{"formula": "RuPdNi2Si2", "sg": "No. 99", "xc": "r²SCAN", "near-Fermi-level density of states (DOS, window half-width ≈ 0.2 eV) [states/eV per atom]": 0.483, "ħω_p (directional average) [eV]": 2.308, "Drude plasma frequency for light polarized in the basal plane [eV]": 2.078, "Drude plasma frequency for light polarized along c [eV]": 2.711, "ρ0λ averaged over transport directions [10⁻¹⁶ Ω m²]": 28.07, "ρλ perpendicular to the c-axis [10⁻¹⁶ Ω m²]": 33.31}
{"formula": "TaVB4", "sg": "No. 191", "xc": "HSE06", "near-Fermi-level density of states (DOS, window half-width ≈ 0.2 eV) [states/eV per atom]": 0.314}
{"formula": "AlZn3", "sg": "No. 166", "case": "ε_biax = +3% in the (0001) plane", "xc": "HSE06", "near-Fermi-level density of states (DOS, window half-width ≈ 0.2 eV) [states/eV per atom]": 0.253}
{"formula": "MgZr2C", "sg": "No. 194", "xc": "sX-LDA", "near-Fermi-level density of states (DOS, window half-width ≈ 0.2 eV) [states/eV per atom]": 0.628}
{"formula": "NiAs-type ScTe", "xc": "optB86b-vdW", "near-Fermi-level density of states (DOS, window half-width ≈ 0.2 eV) [states/eV per atom]": 0.862}
{"formula": "BaScB2O6", "sg": "No. 148", "xc": "PBEsol", "near-Fermi-level density of states (DOS, window half-width ≈ 0.2 eV) [states/eV per atom]": 0.539, "arithmetic mean of the Voigt and Reuss shear moduli [GPa]": 26.55, "VRH Young's modulus [GPa]": 71.89, "C11 [GPa]": 185.5, "C12 [GPa]": 75.81, "C13 [GPa]": 51.51}
{"formula": "Y2SiTe", "sg": "No. 141", "case": "same cell size and shape as Y2SiSe", "xc": "LDA", "near-Fermi-level density of states (DOS, window half-width ≈ 0.2 eV) [states/eV per atom]": 0.217}
{"formula": "LiO2", "sg": "No. 71", "xc": "LDA", "near-Fermi-level density of states (DOS, window half-width ≈ 0.2 eV) [states/eV per atom]": 0.377}
{"formula": "NbAuIn2", "sg": "No. 123", "xc": "HSE06", "near-Fermi-level density of states (DOS, window half-width ≈ 0.2 eV) [states/eV per atom]": 0.213, "mean Fermi speed [10⁵ m/s]": 7.307, "arithmetic mean of the Voigt and Reuss shear moduli [GPa]": 56.59, "VRH Young's modulus [GPa]": 148.0, "C11 [GPa]": 197.7, "C12 [GPa]": 96.18}
{"formula": "Y2ZrCu3", "sg": "No. 164", "xc": "PBEsol", "near-Fermi-level density of states (DOS, window half-width ≈ 0.2 eV) [states/eV per atom]": 1.114, "arithmetic mean of the Voigt and Reuss shear moduli [GPa]": 32.09, "VRH Young's modulus [GPa]": 86.10, "C11 [GPa]": 141.9, "C12 [GPa]": 68.14, "C13 [GPa]": 66.16}
{"formula": "CsC2", "sg": "No. 139", "xc": "r²SCAN", "near-Fermi-level density of states (DOS, window half-width ≈ 0.2 eV) [states/eV per atom]": 0.857, "mean Fermi speed [10⁵ m/s]": 2.679, "ħω_p (directional average) [eV]": 2.671, "Drude plasma frequency for light polarized in the basal plane [eV]": 0.523, "Drude plasma frequency for light polarized along c [eV]": 4.567, "ρ0λ averaged over transport directions [10⁻¹⁶ Ω m²]": 22.81}
{"formula": "VOs", "sg": "Pm-3m", "xc": "LDA", "near-Fermi-level density of states (DOS, window half-width ≈ 0.2 eV) [states/eV per atom]": 1.299, "mean Fermi speed [10⁵ m/s]": 3.930}
{"formula": "Pt2Au", "sg": "No. 139", "case": "same cell size and shape as Pt2Pd", "xc": "r2SCAN+rVV10", "near-Fermi-level density of states (DOS, window half-width ≈ 0.2 eV) [states/eV per atom]": 1.116, "mean Fermi speed [10⁵ m/s]": 4.084}
{"formula": "Au2PdSn", "sg": "No. 160", "xc": "LDA", "near-Fermi-level density of states (DOS, window half-width ≈ 0.2 eV) [states/eV per atom]": 0.424, "mean Fermi speed [10⁵ m/s]": 7.861}
{"formula": "Pt3Ag2Cu", "sg": "P-3m1", "case": "+2% uniaxial strain along [11-20], other dimensions held", "xc": "HSE06", "near-Fermi-level density of states (DOS, window half-width ≈ 0.2 eV) [states/eV per atom]": 0.319, "strain energy [meV/atom]": 5.560, "uniaxial stress (+ tensile, − compressive) [GPa]": 5.816}
{"formula": "WNbC2", "sg": "No. 25", "case": "same cell size and shape as WMoC2", "xc": "HSE06", "near-Fermi-level density of states (DOS, window half-width ≈ 0.2 eV) [states/eV per atom]": 0.465, "mean Fermi speed [10⁵ m/s]": 4.660}
{"formula": "NbTi2Ru3", "sg": "No. 123", "xc": "PBEsol", "near-Fermi-level density of states (DOS, window half-width ≈ 0.2 eV) [states/eV per atom]": 0.601, "arithmetic mean of the Voigt and Reuss shear moduli [GPa]": 97.86, "VRH Young's modulus [GPa]": 258.7, "C11 [GPa]": 390.4, "C12 [GPa]": 148.6, "C13 [GPa]": 181.5}
{"formula": "MoS3", "sg": "No. 74", "case": "ε_biax = +1% in the (001) plane", "xc": "r2SCAN+SOC", "near-Fermi-level density of states (DOS, window half-width ≈ 0.2 eV) [states/eV per atom]": 0.647, "strain energy [meV/atom]": 2.128, "average in-plane stress (σxx + σyy)/2 (tensile > 0) [GPa]": 1.850}
{"formula": "YV2Al4", "sg": "No. 139", "xc": "r²SCAN", "near-Fermi-level density of states (DOS, window half-width ≈ 0.2 eV) [states/eV per atom]": 0.534}
{"formula": "TiPtZn", "sg": "No. 63", "case": "same cell size and shape as HfPtZn", "xc": "r2SCAN+D3(BJ)+SOC", "near-Fermi-level density of states (DOS, window half-width ≈ 0.2 eV) [states/eV per atom]": 0.570}
{"formula": "HfCoNiSi3", "sg": "No. 160", "case": "ε_biax = +1% in the (0001) plane", "xc": "PBEsol", "near-Fermi-level density of states (DOS, window half-width ≈ 0.2 eV) [states/eV per atom]": 0.364, "strain energy [meV/atom]": 2.319, "average in-plane stress (σxx + σyy)/2 (tensile > 0) [GPa]": 2.617}
{"formula": "Hf3Zn2In", "sg": "P4/mmm", "case": "+0.5% uniaxial strain along [001]", "xc": "r²SCAN", "near-Fermi-level density of states (DOS, window half-width ≈ 0.2 eV) [states/eV per atom]": 0.718, "strain energy [meV/atom]": 0.008, "uniaxial stress (+ tensile, − compressive) [GPa]": 0.400}
{"formula": "AgNiZn2", "sg": "No. 123", "xc": "r2SCAN+rVV10", "near-Fermi-level density of states (DOS, window half-width ≈ 0.2 eV) [states/eV per atom]": 0.420, "mean Fermi speed [10⁵ m/s]": 6.807}
{"formula": "La2GaZn2Ge", "sg": "No. 187", "xc": "HSE06", "near-Fermi-level density of states (DOS, window half-width ≈ 0.2 eV) [states/eV per atom]": 0.761}